amorphous SiO2 with 4.1 OH per nm², band of the Si-O stretch of OH bonded to Si (mixed with the motion of the slab's own bonds; bend of OH bonded to Si; 5 modes per cell) at the reacting site before the step O-H* + HfCl4 → O-HfCl3* + HCl, 1.5 nm² cell by PBEsol (remark: not checked against measurements; one small patch, and a learned potential made the glass) → per-cell infrared absorption intensity for light polarized normal to the surface 210 km/mol